First-principles data

Ag2Al2S3Se (C2, monoclinic) / MACE-MPA-0+D3(BJ) (machine-learned potential) / polycrystalline shear modulus in the Voigt-Reuss-Hill approximation 13.76 GPa / Young's modulus E in the Hill approximation 38.46 GPa / polycrystalline Poisson's ratio ν (Hill average) 0.397 / speed of sound (longitudinal, polycrystalline) 4.354 km s⁻¹ / shear sound speed (polycrystalline) 1.799 km s⁻¹ / θD from the mean sound velocity 217.2 K
silver tantalate (R-3, rhombohedral) / HSE06 / calculated band gap 3.94 eV
Ir2CoAl3 (P4/mmm) / HSE06 / shear sound speed (polycrystalline) 3.327 km s⁻¹ / θD from the mean sound velocity 469.2 K
BeMg3Se4 (I-42m, tetragonal) / PBEsol / V/N 23.5 Å³/atom
HfNbNi (Ima2, orthorhombic) / SevenNet-0 (machine-learned potential) / V/N 16.8 Å³/atom
ZrTi2S5Se (P3m1, trigonal) / r²SCAN+D3(BJ) / formation energy per atom -1.62 eV atom⁻¹
Sn2ZrF8 (C2/m, monoclinic) / LDA / formation energy per atom -3.12 eV atom⁻¹
MgRh2B2 (I4/mmm, tetragonal) / PBEsol / bulk elastic modulus 208 GPa
RbCrS2 (R3m), -1% biaxial strain in the (10-10) plane / PBEsol / V/N 20.5 Å³/atom
ZrV2Ru3 (P4/mmm, tetragonal) / HSE06 / calculated band gap 0.00 eV
Ca3Te2Se (Immm, orthorhombic) / PBEsol / formation energy per atom -1.77 eV atom⁻¹
Nb2WMo (Fm-3m, cubic) / HSE06 / V/N 16.5 Å³/atom
LaCu2Zn2 (I4/mmm, tetragonal), (110)-plane biaxial strain: +2% / HSE06 (remark: without LO-TO splitting) / maximum zone-center phonon frequency (no LO-TO splitting) 166 cm^-1
Be2Zn2TeSe3 (Pm, monoclinic), (100)-plane biaxial strain: -1% / r2SCAN / maximum first-shell Se–neighbour separation r_max 2.477 angstrom / strain component in the direction normal to (100) 0.451 %
D019 Ni3In, uniaxial strain ε = -0.8% along [1-100] / r²SCAN+rVV10 / magnetization M 0.21 Bohr magnetons per atom
rhenium (Pm-3n, cubic) / TM / calculated band gap 0.00 eV [observed: Re (P63/mmc): band gap 0 eV (a metal, no gap)]
Ag2Al2Se3Te (C2, monoclinic) / PET-OMAD-S (machine-learned potential) / polycrystalline shear modulus in the Voigt-Reuss-Hill approximation 16.60 GPa / Young's modulus E in the Hill approximation 45.26 GPa / maximum zone-centre phonon frequency ω_max of the modelled cell 344.1 cm^-1 / polycrystalline Poisson's ratio ν (Hill average) 0.363 / speed of sound (longitudinal, polycrystalline) 3.863 km s⁻¹ / shear sound speed (polycrystalline) 1.792 km s⁻¹
B3N2As (I-4m2, tetragonal), pressurized to 2.5 GPa / MN15-L / calculated lowest direct bandgap 1.319 eV
CsYW2O8 (P-3m1, trigonal) / HSE06 / formation energy per atom -2.60 eV atom⁻¹
LuY2Cu (P4/mmm) / PBEsol (remark: without LO-TO splitting) / maximum zone-center phonon frequency (no LO-TO splitting) 133 cm^-1
Cd2Sn2AsSb3 (C2, monoclinic), uniaxial strain ε = +3% along [100] / r2SCAN / a-axis length 14.64 angstrom / cell length b 6.388 angstrom / c 6.433 angstrom / crystallographic density Dx 5.579 g/cc / average nearest-neighbor distance 2.732 angstrom / minimum distance from Sn to its nearest neighbors 2.675 angstrom
nitrogen(IV) oxide (P-1, triclinic), pressurized to 4 GPa / HSE06+D3 / calculated band gap 3.92 eV
cadmium carbodiimide (C2/m, monoclinic) / rVV10 / calculated band gap 2.09 eV
OsNO2F6 (Cmmm, orthorhombic), pressurized to 6 GPa / CHGNet 0.3.0+D3(BJ) (machine-learned potential) / V/N 11.2 Å³/atom
Sr2ThCu2S5 (C2/m, monoclinic) / r²SCAN+D4 / electron effective mass 0.58 m_0
In4P2AsSb (P3m1, trigonal), (0001)-plane biaxial strain: -1% / WC / V/N 27.7 Å³/atom
TaNb2S6H3 (Cm, monoclinic), at the lattice parameters of TaNb2Se6H3 / HSE06+D3(BJ) (remark: without LO-TO splitting) / maximum zone-center phonon frequency (no LO-TO splitting) 1405 cm^-1
TiRu2AgAl2 (Cmmm, orthorhombic) / r2SCAN / V/N 14.3 Å³/atom
In4AlSb5 (R3m, rhombohedral) / PBEsol / V/N 33.5 Å³/atom
SrPbCdO2Br2 (Cm, monoclinic) / r²SCAN+rVV10 / electron effective mass 0.74 m_0
Ti2CuAl (Pmmm, orthorhombic) / EAM (force field) (remark: doubtful: it relaxed to a cell whose proportions differ from the given one's by over 8%) / V/N 16.1 Å³/atom
MgZnGe2As4 (I-4, tetragonal) / r2SCAN / mh* (harmonic average over directions) 0.137 m_0